First-principles data

DFT-PBE run on (100)-oriented InAlO3 surface in C2/m, t_film = 12.8 Å finished: ionization potential = 6.64 eV
DFT-PBEsol run on Ge2PBr, Si_P defect in a sheet, biaxially strained in plane by +2%, doped at 1 in 8 finished: calculated widest gap near the Fermi level = 0.920 eV, calculated gap between filled and empty levels = 0.000 eV
DFT (LDA) run on CrZn3As2Cl2 in Cmm2 finished: density of states within about 0.4 eV of the Fermi level = 0.228 states/eV per atom, spin polarisation near the Fermi level = 84.65 %, largest spin moment on one atom = 3.940 μB
DFT-PBEsol run on GeSi3 in P3m1, neutral V_Si defect (site 7 of 9), 36 atoms/cell finished: mean outward shift of the defect site's first shell of neighbours = -0.272 Å, largest shift of a host atom = 0.522 Å